Simulation summary

amorphous form of InGaZnO4, O atom (bonded to 1 In, 2 Ga and 1 Zn; 2.94 Å from the defect) at an O vacancy holding two H (charge +2; as one H on metal and a hydroxyl; the missing O was bonded to 3 In and 1 Ga; nearest metals In at 2.1 Å, In at 2.2 Å, Ga at 2.3 Å, In at 2.4 Å and Ga at 3.4 Å) by r²SCAN (remark: such values missed their lab check; a learned potential made the glass; the sign means little, as η is near 1) -> C_Q(¹⁷O) -1.15 MHz, η_Q 0.92